formula, symmetry, system, theory, remark, ΔH_f [eV atom⁻¹], measured
orthorhombic IrPdSr, Imma, -, LDA, doubtful: it includes the strain energy of another functional's geometry, -0.44, -
tetragonal Ca₂Mo₂NO₅, P4/mmm, -, r²SCAN, -, -2.31, -
cubic Mn₄PtRh, F4̄3m, -, PET-OMat-S (machine-learned potential), not the ground state, -0.05, -
Rb2NbSeCl5, I4mm, -, LDA, doubtful: it includes the strain energy of another functional's geometry, -1.81, -
monoclinic Mo₃Ta₄, C2/m, -, RPA@r²SCAN, -, -0.16, -
tetragonal AlAuS₂, I4̄2d, -, r²SCAN, -, -0.73, -
rhombohedral NS₃Sn, R3̄, -, r²SCAN+rVV10, -, 0.20, -
trigonal CuInNi₂Sb, P3m1, -, r²SCAN+rVV10, -, -0.12, -
monoclinic C₆H₁₈F₂N₂Pd, C2/m, -, r²SCAN+rVV10, -, -0.40, -
monoclinic NiO₆Pb₂W, C2/m, -, WC, doubtful: it includes the strain energy of another functional's geometry, -1.58, -
orthorhombic F₃NS, Pnma, -, LDA, doubtful: it includes the strain energy of another functional's geometry, -1.04, -
monoclinic AgS₂Sb, C2/c, starting from the C2 structure, PET-OMat-S (machine-learned potential), -, -0.20, "AgS2Sb (phase not stated): formation enthalpy -103 kJ/mol (298 K, EMF)"